Simulation summary

We ran ωB97M-V/SMD//B3LYP-D4 on the first transition state in the aqueous cleavage of the Si-O bond of Si(C2H5)(OH)2-OSiH3 (a cluster model of a low-k film or a silane's monolayer) by water (helped by H3PO4) (3 further explicit waters, etchant at 1 mol/L, associative path; at this point: Si-O forms) and found that its Si-O Wiberg bond order (bond to the leaving group) is 0.63, its intrinsic atomic orbital charge on the central Si is 1.78 e, its intrinsic atomic orbital charge on the leaving O is -1.01 e and its Si-O Wiberg bond order (forming bond) is 0.20. When a F substitutional ($\mathrm{F_{C}}$) in diamond (C) (charge +2, 1 unpaired electron, no free-carrier scattering, 1e20 defects/cm³, 300 K, relaxation-time approximation) is calculated with HSE06 (partly with r2SCAN force constants) + T-matrix and Boltzmann transport (remark: the same calculation in r2SCAN missed its lab check on dopants that give free carriers; leaves out scattering by the defect's spin or reorientation; from a small supercell, whose images affect the defect strongly), the phonon frequency (below which 50% of the heat is carried) is 4.8 THz and the phonon mean free path (below which 50% of the heat is carried) is 2300 nm. We ran RPBE//rev-vdW-DF2 on the reaction Cu(dmap)2* → Cu(CH3N(CH3)CH2CH(CH2)O)(dmap)* + H* on Al-terminated θ-CuAl2(001) precovered with 1.1 dmap per nm² (1.83 nm² cell, dmap: 1-dimethylamino-2-propoxide) (remark: the surface itself rearranges) and found that its activation barrier from the adsorbed reactant is 1.90 eV and its energy of the transition state relative to the gas-phase reactant is 0.17 eV. We ran LAK on r2SCAN geometries on an In atom (bonded to 6 O at 2.12 to 2.30 Å) in amorphous In-Ga oxide (In:Ga = 3:1) (defect-free, quenched sample 4) (remark: such values missed their lab check, which had only other elements; a learned potential made the glass) and found that its quadrupole coupling C_Q of ¹¹⁵In is 156 MHz. We ran B3LYP-D4/C-PCM on the acid-hydrolytic rupture of the Si–N linkage of Si(OH)$_{3}$-NHSiF$_{3}$ (a molecular model of silicon nitride) by H$_{3}$O⁺ in aqueous media (3 further explicit waters, etchant at 1 mol/L, associative path) (remark: this method missed its lab check; probably too high, as the hydronium must stay beside the bond; ωB97M-V's Si-N barriers are far below those from measured etch rates) and found that its Gibbs energy rise at 25 °C (between the two points that set ωB97M-V's barrier) is 82.6 kJ/mol. When Si2 Ti1 (Fddd, #70) (C54 structure, axes b < a < c, in tension along [001], other stresses relaxed) is calculated with r²SCAN (remark: past the first instability in r2SCAN), the transverse strain (along [100], at 10% tensile strain) is -0.7 %, the transverse strain (along [100], at 12.5% tensile strain) is -1.0 %, the transverse strain (along [100], at 15% tensile strain) is -1.3 %, the transverse strain (along [100], at 17.5% tensile strain) is -1.5 %, the transverse strain (along [100], at 20% tensile strain) is -2.0 % and the transverse strain (along [100], at 22.5% tensile strain) is -2.4 %. When a 6-atom Co nanocluster on the CH$_{3}$-capped Si(111) surface, one CH$_{3}$ per top Si atom (lowest form found, unreacted with the surface) is calculated with rev-vdW-DF2 (remark: the same calculation in r2SCAN+rVV10 missed its lab check; an atom lies within the surface; may include a change of the surface itself; includes the cost of raising sunken adatoms to the surface; a larger cell may hold a lower, longer shape; rests on an intact structure that is metastable against reacting with the surface), the energy to detach one atom as an isolated adatom is -2.02 eV. When the H–vacancy complex ($\mathrm{H_{i}}$–$\mathrm{V_{Zn}}$) in wurtzite ZnO (P6$_{3}$mc, #186) (charge +1, spin 1, about Cs symmetry, nucleus: H with 1 O at 0.98 Å, part of the defect, 2.81 Å from the atom with the most spin) is calculated with PBEsol on HSE06 geometries, the isotropic ¹H hyperfine coupling a is -0.08 MHz, the axial ¹H hyperfine coupling b (A∥ = a + 2b) is -0.45 MHz and the net spin on the atom (in its Voronoi cell) is 0.000 electrons. When an isolated system of one neutral chromium atom and one neutral bromine atom (lowest electronic state found, relative to the separate atoms) is calculated with scalar-relativistic ωB97M-V (remark: not checked against measurements), the interaction energy (1.2 Å apart) is 47.90 eV, the interaction energy (1.3 Å apart) is 30.50 eV, the interaction energy (1.4 Å apart) is 19.15 eV, the interaction energy (1.5 Å apart) is 11.61 eV, the interaction energy (1.6 Å apart) is 6.282 eV and the interaction energy (1.8 Å apart) is 0.231 eV. We ran r2SCAN+rVV10 on substitutional Sb on the Sn site in freestanding 1T-SnSe$_{2}$ monolayer (remark: not checked against measurements) and found that its formation energy when neutral (from solid Sb and α-Sn) is 0.92 eV. We ran r2SCAN ΔSCF on an O atom (of a hydroxyl; neighbours In at 2.10 Å (which has 6 O), In at 2.23 Å (4 O); H at 0.974 Å; 0.97 Å from the defect) at interstitial H (charge -1; as a hydroxyl; nearest metals In at 2.6 Å, In at 2.7 Å, In at 2.9 Å, Ga at 3.1 Å and In at 3.3 Å) in low-density amorphous structure of InGaZnO$_{4}$ at 5.53 grams per cubic centimetre (remark: a learned potential made the glass; metals trap two of the electrons, and in HSE06 such forms are almost never as stable as charge +1; without the cell's charged background, about 0.2 eV higher per unit of positive charge) and found that its core-level O 1s binding-energy shift (relative to its element's mean in the defect-free film) is 0.38 eV. We ran HSE06 on r2SCAN+rVV10 geometries on GaN, layered hexagonal, buckling suppressed by constraint, cation-site dopants Mg (8.33%) and Si (8.33%) (stress-free, one quasi-random Ga40Mg4Si4N48 cell) (remark: not checked against measurements) and found that its highest filled level relative to the wurtzite phase's (aligned at the anions) is 0.34 eV and its lowest empty level relative to the wurtzite phase's (aligned at the anions) is 0.00 eV.